Calculated properties

| Compound | Space group | Case | Method | Remark | Hole mass (harmonic mean over directions) [m_e] |
|---|---|---|---|---|---|
| CH7F5N6O2S | P-1, #2 | P = 1 GPa | rVV10 | doubtful | 7.837 |
| As1 O6 Pb1 Sb1 Sr1 | F-43m, #216 | - | DFT-r2SCAN | doubtful | 0.601 |
| Al1 B1 N2 | P-4m2, #115 | +1.5% (110) biaxial strain | GLLB-SC | - | 0.743 |
| C30H36Br2N2O4 | P-1, #2 | P = 1.5 GPa | HISS | doubtful | 1.938 |